First-principles data

formula & space group & functional & E$_{form}$ [eV/atom] \\
\hline
EuBi$_2$O$_4$Br & P4/mmm, No. 123 & r²SCAN & -1.96 \\
Cs6RaCl8 & Fm-3m & r2SCAN+rVV10 & -2.40 \\
Pd$_3$PtAg$_2$ & P2$_1$/m, No. 11 & r²SCAN & -0.03 \\
NiSO3·6H2O & R3 & r2SCAN+U+rVV10 & -1.14 \\